{"formula": "BAs", "sg": "F-43m", "case": "perfect screw dislocation, Burgers vector 1/2⟨110⟩, line along ⟨110⟩, core structure: shuffle set, in the middle of a six-membered ring, dipole array with cores 17 Å apart", "xc": "r2SCAN meta-GGA", "remark": "this method missed its lab check; the lowest core is split in two, so its energy depends on the cell", "E_core − E_core(lowest structure in r2SCAN) [eV/Å]": 0.364}
{"formula": "AlN", "sg": "P63mc", "case": "threading edge (a-type) dislocation, Burgers vector 1/3⟨11-20⟩, line along [0001], glide plane (1-100), core structure: 4 ring, dipole array with cores 18 Å apart", "xc": "HSE06 on r²SCAN geometries", "remark": "the same calculation in r2SCAN missed its lab check; depends a little on where the elastic correction puts the line; microscopy shows another core structure; its two lowest structures tie in other cells; the structures' cores lie at unlike spacings", "E_core − E_core(lowest structure in r2SCAN) [eV/Å]": 0.046}
{"formula": "ZnS", "sg": "F-43m, cubic", "case": "full 60° dislocation, Burgers vector 1/2⟨110⟩, line along ⟨110⟩, glide plane (111), core structure: glide set, with a 5/7 ring and a single period, dipole array with cores 19 Å apart", "xc": "r2SCAN meta-GGA", "remark": "this method missed its lab check; depends a little on where the elastic correction puts the line; the structures' cores lie at unlike spacings", "average excess core energy per unit length of the S and Zn cores over the most stable r2SCAN structure [eV/Å]": 0.105}
{"formula": "ZnSe", "sg": "F-43m, cubic", "case": "30° partial dislocation of Shockley type, Burgers vector 1/6⟨112⟩, line along ⟨110⟩, glide plane (111), core structure: glide set, unreconstructed, dipole array with cores 19 Å apart", "xc": "r2SCAN meta-GGA", "remark": "this method missed its lab check", "average excess core energy per unit length of the Se and Zn cores over the most stable r2SCAN structure [eV/Å]": 0.002}
{"formula": "InAs", "sg": "F-43m, cubic", "case": "full screw dislocation, Burgers vector 1/2⟨110⟩, line along ⟨110⟩, core structure: shuffle set, in the middle of a six-membered ring, dipole array with cores 21 Å apart", "xc": "r2SCAN meta-GGA", "remark": "this method missed its lab check; the cell has little or no gap, so it may not be converged; the lowest core is split in two, so its energy depends on the cell", "E_core − E_core(lowest structure in r2SCAN) [eV/Å]": 0.008}
{"formula": "GaSb", "sg": "F-43m", "case": "90° Shockley partial, Burgers vector 1/6⟨112⟩, line along ⟨110⟩, glide plane (111), core structure: glide set, with the single-period reconstruction, dipole array with cores 21 Å apart", "xc": "r2SCAN meta-GGA", "remark": "this method missed its lab check; the cell has little or no gap, so it may not be converged", "average excess core energy per unit length of the Ga and Sb cores over the most stable r2SCAN structure [eV/Å]": 0.025}
{"formula": "Si", "sg": "Fd-3m, cubic", "case": "full screw dislocation, Burgers vector 1/2⟨110⟩, line along ⟨110⟩, core structure: shuffle set, in the middle of a six-membered ring, dipole array with cores 19 Å apart", "xc": "dielectric-dependent r²SCAN hybrid on r²SCAN geometries", "remark": "the same calculation in r2SCAN missed its lab check; the lowest core is split in two, so its energy depends on the cell", "E_core − E_core(lowest structure in r2SCAN) [eV/Å]": 0.254}
{"formula": "GaN", "sg": "P6₃mc, hexagonal", "case": "threading screw dislocation (TSD), Burgers vector [0001], line along [0001], core structure: double 6 ring, with bonds between like atoms, dipole array with cores 19 Å apart", "xc": "dielectric-dependent r²SCAN hybrid on r²SCAN geometries", "remark": "the same calculation in r2SCAN missed its lab check", "E_core − E_core(lowest structure in r2SCAN) [eV/Å]": 0.023}
{"formula": "CdTe", "sg": "F-43m, cubic", "case": "30° partial dislocation of Shockley type, Burgers vector 1/6⟨112⟩, line along ⟨110⟩, glide plane (111), core structure: shuffle set, without the glide set's core column, dipole array with cores 21 Å apart", "xc": "HSE06 on r²SCAN geometries", "remark": "the same calculation in r2SCAN missed its lab check; the cell has little or no gap, so it may not be converged", "average excess core energy per unit length of the Cd and Te cores over the most stable r2SCAN structure [eV/Å]": 0.247}
{"formula": "AlP", "sg": "F-43m, cubic", "case": "full screw dislocation, Burgers vector 1/2⟨110⟩, line along ⟨110⟩, core structure: glide set, reconstructed with a double period, dipole array with cores 19 Å apart", "xc": "HSE06 on r²SCAN geometries", "remark": "the same calculation in r2SCAN missed its lab check", "E_core − E_core(lowest structure in r2SCAN) [eV/Å]": 0.036}
{"formula": "ZnO", "sg": "P6₃mc, hexagonal", "case": "a+c mixed-character threading dislocation, Burgers vector 1/3⟨11-23⟩, line along [0001], glide plane (1-100), core structure: 5/7 ring, dipole array with cores 18 Å apart", "xc": "HSE06 on r²SCAN geometries", "remark": "the same calculation in r2SCAN missed its lab check; the lowest core is split in two, so its energy depends on the cell; the structures' cores lie at unlike spacings", "E_core − E_core(lowest structure in r2SCAN) [eV/Å]": 0.152}
{"formula": "Ge", "sg": "Fd-3m, cubic", "case": "vacancy-type Frank partial dislocation, Burgers vector 1/3⟨111⟩, line along ⟨110⟩, fault plane (111), core structure: 5/7 ring, with every atom fourfold, dipole array with cores 17 Å apart", "xc": "r2SCAN meta-GGA", "remark": "this method missed its lab check; the cell has little or no gap, so it may not be converged; the structures' cores lie at unlike spacings", "E_core − E_core(lowest structure in r2SCAN) [eV/Å]": 0.057}
{"formula": "InP", "sg": "F-43m, cubic", "case": "full screw dislocation, Burgers vector 1/2⟨110⟩, line along ⟨110⟩, core structure: shuffle set, in the middle of a six-membered ring, dipole array with cores 20 Å apart", "xc": "dielectric-dependent r²SCAN hybrid on r²SCAN geometries", "remark": "the same calculation in r2SCAN missed its lab check", "E_core − E_core(lowest structure in r2SCAN) [eV/Å]": 0.011}
{"formula": "GaAs", "sg": "F-43m, cubic", "case": "full screw dislocation, Burgers vector 1/2⟨110⟩, line along ⟨110⟩, core structure: shuffle set, in the middle of a six-membered ring, dipole array with cores 20 Å apart", "xc": "HSE06 on r²SCAN geometries", "remark": "the same calculation in r2SCAN missed its lab check", "E_core − E_core(lowest structure in r2SCAN) [eV/Å]": 0.040}
{"formula": "BP", "sg": "F-43m, cubic", "case": "90° partial dislocation of Shockley type, Burgers vector 1/6⟨112⟩, line along ⟨110⟩, glide plane (111), core structure: glide set, with the single-period reconstruction, dipole array with cores 16 Å apart", "xc": "dielectric-dependent r²SCAN hybrid on r²SCAN geometries", "remark": "the same calculation in r2SCAN missed its lab check; the cell has little or no gap, so it may not be converged; an electronic state is unsure", "average excess core energy per unit length of the B and P cores over the most stable r2SCAN structure [eV/Å]": 0.118}
{"formula": "GaP", "sg": "F-43m, cubic", "case": "full screw dislocation, Burgers vector 1/2⟨110⟩, line along ⟨110⟩, core structure: shuffle set, in the middle of a six-membered ring, dipole array with cores 19 Å apart", "xc": "HSE06 on r²SCAN geometries", "remark": "the same calculation in r2SCAN missed its lab check; the lowest core is split in two, so its energy depends on the cell", "E_core − E_core(lowest structure in r2SCAN) [eV/Å]": 0.070}
{"formula": "InN", "sg": "P6₃mc, hexagonal", "case": "threading screw dislocation (TSD), Burgers vector [0001], line along [0001], core structure: double 6 ring, with its middle columns unbonded, dipole array with cores 21 Å apart", "xc": "HSE06 on r²SCAN geometries", "remark": "the same calculation in r2SCAN missed its lab check; the cell has little or no gap, so it may not be converged", "E_core − E_core(lowest structure in r2SCAN) [eV/Å]": 0.469}